First-principles data

Formula	Space group	Functional	Result
NiCuSe2	No. 7	r²SCAN with spin–orbit coupling	Ni orbital moment for magnetization along the b axis 0.047 Bohr magnetons; nickel orbital moment m_orb for the [1 0 0.36] spin direction 0.043 Bohr magnetons
Ti2Nb	I4/mmm	r²SCAN with spin–orbit coupling	Ti orbital moment for magnetization along the c axis -0.024 Bohr magnetons; orbital moment of Ti for a-axis magnetisation -0.023 Bohr magnetons
Pt4Fe	No. 166	r²SCAN with spin–orbit coupling	orbital moment of Fe for a-axis magnetisation 0.060 Bohr magnetons
AuCo2Ti3	No. 123	r²SCAN with spin–orbit coupling	orbital moment of Au for a-axis magnetisation -0.012 Bohr magnetons
SnMn6CrN2	No. 123	r²SCAN with spin–orbit coupling	Cr orbital moment for magnetization along the c axis -0.014 Bohr magnetons; N orbital moment for magnetization along the c axis 0.000 Bohr magnetons; Cr orbital moment for magnetization along the b axis -0.018 Bohr magnetons; N orbital moment for magnetization along the b axis 0.002 Bohr magnetons
TaMnTe4	No. 164	r²SCAN with spin–orbit coupling	Ta orbital moment for magnetization along the c axis -0.020 Bohr magnetons; orbital moment of Ta for a-axis magnetisation -0.018 Bohr magnetons
MnFe2InC	C2/m	r²SCAN with spin–orbit coupling	m_orb(Mn) for M ∥ [401] 0.013 Bohr magnetons; m_orb(Fe) for M ∥ [401] 0.058 Bohr magnetons; m_orb(In) for M ∥ [401] -0.003 Bohr magnetons; Mn orbital moment for magnetization along the b axis 0.012 Bohr magnetons; In orbital moment for magnetization along the b axis 0.003 Bohr magnetons
ZnFeSb2	No. 164	r²SCAN with spin–orbit coupling	orbital moment of Sb for a-axis magnetisation -0.001 Bohr magnetons; iron orbital moment m_orb for the [0.50 1 0.45] spin direction 0.087 Bohr magnetons; antimony orbital moment m_orb for the [0.50 1 0.45] spin direction 0.006 Bohr magnetons
ZnFe2As2O10H2	No. 14	r²SCAN with spin–orbit coupling	iron orbital moment m_orb for the [0.96 0 1] spin direction 0.015 Bohr magnetons; orbital moment of Fe for a-axis magnetisation 0.014 Bohr magnetons
HfFeAs	P4/nmm	r²SCAN with spin–orbit coupling	Hf orbital moment for magnetization along the c axis -0.012 Bohr magnetons; orbital moment of Hf for a-axis magnetisation -0.009 Bohr magnetons; orbital moment of As for a-axis magnetisation -0.001 Bohr magnetons
FeMn2CrN	No. 123	r²SCAN with spin–orbit coupling	orbital moment of Fe for a-axis magnetisation 0.067 Bohr magnetons
Pd4Mn	No. 87	r²SCAN with spin–orbit coupling	Mn orbital moment for magnetization along the c axis 0.018 Bohr magnetons; orbital moment of Mn for a-axis magnetisation 0.017 Bohr magnetons
IrRhCo14	No. 123	r²SCAN with spin–orbit coupling	Rh orbital moment for magnetization along the c axis 0.060 Bohr magnetons; Ir orbital moment for magnetization along the c axis 0.135 Bohr magnetons; orbital moment of Rh for a-axis magnetisation 0.061 Bohr magnetons; orbital moment of Ir for a-axis magnetisation 0.145 Bohr magnetons
BaCrIO6	P312	r²SCAN with spin–orbit coupling	Cr orbital moment for magnetization along the c axis -0.026 Bohr magnetons; orbital moment of Cr for a-axis magnetisation -0.025 Bohr magnetons
Al3MnHf3Ge2	No. 189	r²SCAN with spin–orbit coupling	m_orb(Mn) for M ∥ [210] 0.012 Bohr magnetons; Hf orbital moment for magnetization along the c axis -0.017 Bohr magnetons; Mn orbital moment for magnetization along the c axis 0.022 Bohr magnetons
Al2Pt9Mo	No. 123	r²SCAN with spin–orbit coupling	Mo orbital moment for magnetization along the c axis 0.032 Bohr magnetons; orbital moment of Mo for a-axis magnetisation 0.019 Bohr magnetons